DFT results

With r2SCAN, we obtain for CN3NbTa3 (space group No. 156) an electronic density of states near the Fermi level (within about 0.2 eV) of 0.336 states/eV per atom.

With MACE-MPA-0 (machine-learned potential), we obtain for Al5CuNi2 (space group No. 6) a lowest Γ-point phonon frequency excluding acoustic modes (imaginary reported as negative) of 76.15 cm-1.

With r²SCAN+rVV10, we obtain for BeC4Mg (space group No. 65) (remark: doubtful: the cell and its end members may not have kept one structure) a formation energy referenced to the P42/mnm phases of MgC2 and BeC2 of -0.355 meV per atom.

With GFN1-xTB (tight binding), we obtain for Ge3Si6Sn (space group No. 44) a bulk modulus of 78 GPa.

With r2SCAN, we obtain for GaZn2Zr (space group No. 123) an electronic density of states near the Fermi level (within about 0.2 eV) of 0.287 states/eV per atom, a mean magnitude of the group velocity on the Fermi surface of 6.928 10⁵ m/s, a direction-averaged ω_p of 5.015 eV, an in-plane Drude plasma frequency of 5.213 eV, a Drude plasma energy ħω_p along the c axis of 4.594 eV and a product of resistivity and electron mean free path, averaged over directions of 15.64 10⁻¹⁶ Ω m².

Calculations on IrNi (space group P4/mmm) with PET-OMAD-S (machine-learned potential) yield a bulk modulus of 282 GPa.

With PBEsol, we obtain for AcBaGaO4 (space group No. 107) (remark: doubtful) an optical birefringence (extraordinary minus ordinary) of 0.035.

With MACE-MPA-0 (machine-learned potential), we obtain for LaO4W (space group No. 65) a lowest Γ-point phonon frequency excluding acoustic modes (imaginary reported as negative) of 36.92 cm-1.

With r2SCAN, we obtain for Cd5PbS4Se2 (space group No. 156) a crystal density of 5.211 g/cm³, a mean NN distance of 2.599 angstrom, an a of 4.250 angstrom, a c of 21.50 angstrom and a Pb-site bond length averaged over the 4 nearest neighbours of 2.843 angstrom.

Calculations on HfS3SeW (space group No. 156) with r²SCAN+rVV10 yield an average volume per atom of 20.7 Å^3/atom.

Calculations on AgCuSeSiTe3Zn (space group No. 1) with PET-OMat-S (machine-learned potential) yield a bulk modulus of 47 GPa.

With HISS, we obtain for monoclinic β-molybdenum(VI) oxide a highest Γ-point phonon frequency of the simulation cell of 1118 cm-1.

With r²SCAN+rVV10, we obtain for Ba4BiOSb (space group No. 107) a formation energy of -1.77 eV/atom.

With r2SCAN, we obtain for CGaNbTi (space group No. 164) an average volume per atom of 14.0 Å^3/atom.

With PBEsol, we obtain for Hg2Mg2SeTe3 (space group No. 8) a bulk modulus of 40 GPa.

Calculations on GaNiRuZn (space group No. 216) with optB88-vdW yield a lowest Γ-point phonon frequency excluding acoustic modes (imaginary reported as negative) of 163.2 cm-1.

With rigid-ion Morse (force field), we obtain for B3 zinc(II) oxide (+3.38% shear strain between [001] and [110]) a strain energy of 2.865 meV per atom and a shear component of the stress tensor of 2.333 GPa.

With mBEEF, we obtain for Cl6Cs2S (space group No. 225) a m_h* (harmonic average over directions) of 3.367 m_0.

Calculations on GaInS2Te (space group No. 36) with BEEF-vdW yield a formation energy of -0.55 eV/atom.

With PBEsol, we obtain for Na2O6SeSi (space group No. 146) (on the lattice of Na2SiTeO6) (remark: without LO-TO splitting) a maximum zone-center phonon frequency (no LO-TO splitting) of 717 cm-1.

With PET-MAD-S 1.6 (machine-learned potential), we obtain for IrNb2Ta (space group No. 131) (remark: without LO-TO splitting) a maximum zone-center phonon frequency (no LO-TO splitting) of 272 cm-1.

With revTPSS, we obtain for Al3N2Sb (space group No. 156) an average volume per atom of 15.1 Å^3/atom.

Calculations on Ba2MgO8V2 (space group No. 166) with PBEsol yield a CBM effective mass of 1.78 m_0.

With PET-MAD-S 1.6 (machine-learned potential), we obtain for HfS8Sn3 (space group No. 166) an average volume per atom of 23.6 Å^3/atom.